Simulation summary

- TaNb4CN4 (space group Amm2, No. 38), at a pressure of 8 GPa: rev-vdW-DF2 DOS within ~0.2 eV of E_F 0.312 states/eV per atom
- SnGe (space group C2/m, No. 12), +1.5% equibiaxial strain in (010): DFT (PBEsol) DOS within ~0.2 eV of E_F 0.458 states/eV per atom, total energy per atom referenced to zero strain 4.641 meV/atom, direction-averaged in-plane stress σ_ip (positive for tension) 2.012 GPa
- Ba2ScNbO6 (space group P4/mmm): DFT (r2SCAN) average volume per atom 14.1 Å^3/atom
- InCu7O4 (space group P2/m, No. 10), uniaxial strain ∥ [001]: -1.5%: DFT (PBE) (remark: doubtful: the gap is so narrow that the bands may be inverted) conduction-band effective mass 0.21 m_0
- In2Ga3As5 (space group R3m), +1% biaxial strain in the (0001) plane: GFN1-xTB (tight binding) total energy per atom referenced to zero strain 1.527 meV/atom, direction-averaged in-plane stress σ_ip (positive for tension) 0.969 GPa
- Co3BN3 (space group P4/mmm, No. 123): DFT (PBEsol) (remark: not the ground state) total magnetic moment per atom 0.20 μB/atom
- MnFe2 (space group P-3m1), -3% biaxial strain in the (0001) plane: DFT (r2SCAN) average volume per atom 9.7 Å^3/atom
- WSnS4 (space group Imma, No. 74), -1% equibiaxial strain in (001): MACE-MPA-0 (machine-learned potential) average volume per atom 21.9 Å^3/atom
- Ba2SrTi3O9 (space group P4mm, No. 99), -0.8% equibiaxial strain in (001): DFT (LDA) perpendicular strain ε_⊥ along the (001) normal 0.868 %
- Sn3Se4S2, sheet: DFT (r2SCAN) theoretical band-gap energy 1.33 eV
- rock-salt PbTe (space group Fm-3m): HSEsol theoretical band-gap energy 1.15 eV; vs experimental value: band gap 0.29 eV (cubic, 300 K)
- Ta3NbO10 (space group Amm2, No. 38), at a pressure of 1.5 GPa: PET-MAD-S 1.6 (machine-learned potential) frequency of the lowest Γ-point optical mode (negative values denote imaginary frequencies) 21.15 cm⁻¹